Simulation summary

When ZrAl3-type InPd₃ (I4/mmm) ((001) in-plane biaxial strain of -0.5%) is calculated with vdW-DF2 (remark: doubtful: the average over energy may be far from the value at the Fermi level itself, and can even change the other way), the density of states within about 0.2 eV of the Fermi energy is 0.368 states/eV per atom.
We ran HSEsol on Fe3CoMn2 (C2/m) (+1.6% biaxial strain in the (001) plane, other dimensions held) and found that its density of states within about 0.2 eV of the Fermi energy is 0.390 states/eV per atom, its spin polarisation of the electronic states near the Fermi level is -46.77 % and its largest local spin magnetic moment μ_spin is 3.579 Bohr magnetons.
When simple cubic elemental antimony is calculated with DFT (LDA), the density of states within about 0.2 eV of the Fermi energy is 0.485 states/eV per atom and the ⟨v_F⟩ is 16.10 10⁵ m/s.
When MgHf2Ni4Al (P-3m1) (+1% biaxial strain in the (10-10) plane) is calculated with DFT-HSE06, the density of states within about 0.2 eV of the Fermi energy is 0.425 states/eV per atom.
We ran LAK on LaIrAs (I41md) (-3% uniaxial strain along [100]) (remark: doubtful: the average over energy may be far from the value at the Fermi level itself, and can even change the other way) and found that its density of states within about 0.2 eV of the Fermi energy is 0.504 states/eV per atom.
We ran DFT-r2SCAN on NiCo₇Rh₂ (P3m1) (at a pressure of 20 GPa) and found that its density of states within about 0.2 eV of the Fermi energy is 0.711 states/eV per atom, its spin polarisation of the electronic states near the Fermi level is -54.44 % and its largest local spin magnetic moment μ_spin is 1.853 Bohr magnetons.
When SnPtLaSi (Cmcm) (cell parameters taken from LaPtGeSi) is calculated with DFT-HSE06, the density of states within about 0.2 eV of the Fermi energy is 0.270 states/eV per atom.
When InRh₂Mn (P4/mmm) (+2% (001) biaxial strain, out-of-plane dimension fixed) is calculated with DFT-r2SCAN, the density of states within about 0.2 eV of the Fermi energy is 0.370 states/eV per atom, the ⟨v_F⟩ is 4.908 10⁵ m/s, the spin polarisation of the electronic states near the Fermi level is 28.18 %, the largest local spin magnetic moment μ_spin is 4.122 Bohr magnetons, the strain energy is 13.48 meV/atom and the average in-plane stress (tensile positive) is 6.764 GPa.
When MoRuCo (P63/mmc) (on the lattice of TaRuCo) is calculated with LAK (remark: doubtful: the average over energy may be far from the value at the Fermi level itself, and can even change the other way), the density of states within about 0.2 eV of the Fermi energy is 0.680 states/eV per atom.
When Br (elemental bromine) (I4/mmm) is calculated with DFT (LDA), the density of states within about 0.2 eV of the Fermi energy is 0.391 states/eV per atom and the ⟨v_F⟩ is 13.70 10⁵ m/s.
We ran DFT (LDA) on Cu3Au-type Ni₃Pt and found that its density of states within about 0.2 eV of the Fermi energy is 1.657 states/eV per atom, its ⟨v_F⟩ is 2.546 10⁵ m/s, its spin polarisation of the electronic states near the Fermi level is -56.01 % and its largest local spin magnetic moment μ_spin is 0.632 Bohr magnetons.
We ran LAK on Co5Mo3 (P4/mmm) (remark: not the ground state; doubtful) and found that its density of states within about 0.2 eV of the Fermi energy is 0.628 states/eV per atom.
When Al₄RuRh₂ (R3m) ((0001) in-plane biaxial strain of +2%) is calculated with DFT-PBEsol (remark: doubtful: the average over energy may be far from the value at the Fermi level itself, and can even change the other way), the density of states within about 0.2 eV of the Fermi energy is 0.699 states/eV per atom.
When Pt₃Mo (R3̄m) is calculated with DFT-r2SCAN, the density of states within about 0.2 eV of the Fermi energy is 0.812 states/eV per atom, the ⟨v_F⟩ is 5.288 10⁵ m/s, the G_Hill is 82.94 GPa, the VRH Young's modulus is 225.7 GPa, the single-crystal elastic constant C11 is 407.4 GPa and the single-crystal elastic constant C12 is 250.7 GPa.
When A15 IrTi₃ ([110] axis strained uniaxially by +2.25%) is calculated with DFT-PBEsol (remark: doubtful: the cells may differ in a second way, such as a distortion that only some of them made, so their differences needn't come from the stated change), the density of states within about 0.2 eV of the Fermi energy is 1.244 states/eV per atom.
We ran DFT-r2SCAN on Sr4CaHg (P4/mmm) and found that its density of states within about 0.2 eV of the Fermi energy is 1.162 states/eV per atom, its G_Hill is 8.19 GPa, its VRH Young's modulus is 21.10 GPa, its single-crystal elastic constant C11 is 30.30 GPa, its single-crystal elastic constant C12 is 7.27 GPa and its single-crystal elastic constant C13 is 12.88 GPa.